First-principles data

formula  symmetry  functional  result
SrRhSi2  Cmcm  r2SCAN  maximum ρλ over the transport axes 28.1 ×10⁻¹⁶ Ω m²
CaRhGa  P4/nmm  r2SCAN  maximum ρλ over the transport axes 118 ×10⁻¹⁶ Ω m²
La₅Ga₂Sn  I4/mcm  r2SCAN  maximum ρλ over the transport axes 53.8 ×10⁻¹⁶ Ω m²; spin polarization of the current -8 %
Sc₄Mg  I4/mmm  r2SCAN  maximum ρλ over the transport axes 37.6 ×10⁻¹⁶ Ω m²; spin polarization of the current -21 %
Sc₅TiGa₆  C2/m  r2SCAN  maximum ρλ over the transport axes 30.9 ×10⁻¹⁶ Ω m²
D022 VNi₃  I4/mmm  r2SCAN  maximum ρλ over the transport axes 12.4 ×10⁻¹⁶ Ω m²
TiV₅Mo₂  I4/mmm  r2SCAN  maximum ρλ over the transport axes 6.34 ×10⁻¹⁶ Ω m²; spin polarization of the current 9 %
Y₃Mg₃Pt₂Ag  P6̄2m  r2SCAN  maximum ρλ over the transport axes 25.0 ×10⁻¹⁶ Ω m²
Ba₂CuO₄  I4/mmm  r2SCAN  maximum ρλ over the transport axes 116 ×10⁻¹⁶ Ω m²
Ba2Au3InSb4  P-4m2  r2SCAN+rVV10  maximum ρλ over the transport axes 161 ×10⁻¹⁶ Ω m²
TiTa₂Fe₈Al  P3m1  r2SCAN  maximum ρλ over the transport axes 18.6 ×10⁻¹⁶ Ω m²; spin polarization of the current 9 %
BaAu₄  I4/mmm  r2SCAN  maximum ρλ over the transport axes 76.0 ×10⁻¹⁶ Ω m²